Calculated properties

r²SCAN+U+rVV10 shifted to the HSE06 gap run on NaVI4 (P-1) finished: RI at 589 nm (vibration direction 24° from a) = 1.98, 589 nm refractive index along an indicatrix axis inclined at 33° to b = 2.15, n(589 nm) at 28° from c = 2.35
r²SCAN+rVV10 shifted to the HSE06 gap run on germanium disulfide (GeS2) (P4_2/nmc) finished: real part of the refractive index at 589 nm with the electric field perpendicular to c = 2.54, c-axis refractive index at 589 nm = 2.55 [experiment: GeS2 (amorphous): refractive index = 2.1635 (at 532 nm), refractive index = 2.2 (at 589 nm)]